1. monoclinic Ta$_{2}$NbWO$_{8}$ (No. 12), +1.2% biaxial strain in the (001) plane: DFT-PBE maximum first-shell Nb–neighbour separation r$_{max}$ 2.111 Å, (001) out-of-plane strain -1.456 %
2. PtAu7 (Fm-3m): DFT (LDA) (remark: without LO-TO splitting) top zone-centre optical mode 186 cm-1
3. orthorhombic Ti$_{2}$HfCN$_{2}$ (No. 44): DFT (r2SCAN) density of electronic states g(E) within roughly 0.2 eV on either side of the Fermi level 0.352 states/eV per atom
4. orthorhombic Mg$_{3}$ZnF$_{8}$ (No. 65): hybrid DFT (HSE06) calculated energy band gap 8.08 eV
5. rhombohedral GeSi$_{4}$ (No. 160), +2.25% shear strain between [11-20] and [1-100]: DFT-PBE calculated energy band gap 0.38 eV [experimental value: Si0.8Ge0.2 (alloy, amorphous): optical gap 1.62 eV (film, hydrogenated (a-Si1-xGex:H), glow discharge)]
6. rhombohedral scandium aluminate (ScAlO$_{3}$) (No. 161): rSCAN formation energy -3.60 eV per atom
7. Zn3Al2SnO8 (Cm): r2SCAN+D3(BJ) calculated E$_{g}$^dir 2.375 eV
8. trigonal MoCoNiSi$_{6}$ (No. 156), at 4.5 GPa: DFT-PBEsol cell volume per atom 13.3 A^3/atom
9. orthorhombic Li$_{2}$FeO$_{3}$ (No. 36), -1% biaxial strain in the (100) plane: DFT-PBEsol maximum local spin moment 2.630 μ_B, strain energy 1.278 meV atom⁻¹, mean in-plane stress σ$_{∥}$ (positive = tensile) -1.590 GPa
10. trigonal ScIn$_{2}$Ga$_{3}$N$_{6}$ (No. 157): DFT-PBEsol (remark: doubtful) orientationally averaged effective hole mass (harmonic average) 3.001 m_0
11. ZrTi3N4 (Cmmm), -1.6% biaxial strain in the (001) plane: DFT (r2SCAN) cell volume per atom 10.0 A^3/atom
12. tetragonal Cu$_{2}$GaAlTe$_{4}$ (No. 82), -0.5% biaxial strain in the (001) plane: DFT-PBE cell volume per atom 28.8 A^3/atom
13. tetragonal PdPtZn$_{2}$ (No. 123): DFT-PBE length of lattice vector a 3.144 Å, lattice parameter c 5.866 Å, density 12.38 g/cm3, average nearest-neighbor distance ⟨d$_{NN}$⟩ 2.663 Å
14. Ga3Al2InN6 (P31m): PET-OMat-S (machine-learned potential) cell volume per atom 12.0 A^3/atom
15. tetragonal Pb$_{2}$BiAsO$_{6}$ (No. 123): DFT (r2SCAN) (remark: doubtful: it includes the strain energy of another functional's geometry) formation energy -1.00 eV per atom
16. Rb2KCrF6 (Fm-3m): DFT (r2SCAN) total magnetic moment per atom 0.30 μB/atom
17. GaSc2BN4 (Pm): DFT-PBEsol density 4.563 g/cm3, average nearest-neighbor distance ⟨d$_{NN}$⟩ 1.789 Å, length of lattice vector a 4.584 Å, b-axis lattice constant 3.037 Å, lattice parameter c 5.923 Å, interaxial angle β in the conventional cell 91.83 °
18. trigonal Cd$_{3}$S$_{2}$Se (No. 156): DFT (LDA) (remark: without LO-TO splitting) top zone-centre optical mode 302 cm-1
19. WCrO$_{6}$, two-dimensional crystal: SCAN (remark: doubtful) IP 9.40 eV
20. BaSrZr2O6 (Imm2): PBE+U (remark: doubtful) orientationally averaged effective hole mass (harmonic average) 2.401 m_0
21. monoclinic CoNiGeSi (No. 4), +1.5% biaxial strain in the (010) plane: MACE-MPA-0 (machine-learned potential) cell volume per atom 11.9 A^3/atom
22. monoclinic Cu$_{2}$GaAlO$_{4}$ (No. 12): GW (G₀W₀@PBEsol) calculated E$_{g}$^dir 2.493 eV
23. tetragonal Al$_{3}$As$_{2}$Sb (No. 119): B3LYP calculated energy band gap 2.44 eV
24. TaW3 (Pm-3n): DFT-PBEsol density of electronic states g(E) within roughly 0.2 eV on either side of the Fermi level 0.661 states/eV per atom
25. monoclinic PtPdNi$_{2}$Si$_{2}$Ge$_{2}$ (No. 6): DFT-PBEsol density of electronic states g(E) within roughly 0.2 eV on either side of the Fermi level 0.350 states/eV per atom
26. MgCdSe2 (I-42d): DFT-PBEsol elastic stiffness coefficient c$_{33}$ 62.17 GPa, elastic stiffness coefficient c$_{44}$ 21.71 GPa
27. Sc4C2Ge (R3m): rev-vdW-DF2 cell volume per atom 18.5 A^3/atom
28. tetragonal Sr$_{2}$ZrSnO$_{6}$ (No. 87): SevenNet-l3i5 (machine-learned potential) lowest zone-centre optic mode frequency (negative when imaginary) -91.63 cm-1
29. rhombohedral Hg$_{4}$MgSeTe$_{4}$ (No. 160): LDA+SOC (remark: doubtful: it includes the strain energy of another functional's geometry) formation energy -0.28 eV per atom
30. trigonal Pb$_{2}$SiGeN$_{4}$ (No. 156), +2% biaxial strain in the (0001) plane: PET-OMat-S+D3(BJ) (machine-learned potential) strain energy 11.10 meV atom⁻¹, mean in-plane stress σ$_{∥}$ (positive = tensile) 5.403 GPa
31. tetragonal PbGeO$_{2}$ (No. 129): hybrid DFT (HSE06) calculated E$_{g}$^dir 2.451 eV
32. tetragonal Ca$_{2}$ZrTaO$_{6}$ (No. 123): MACE-MPA-0 (machine-learned potential) lowest zone-centre optic mode frequency (negative when imaginary) -206.9 cm-1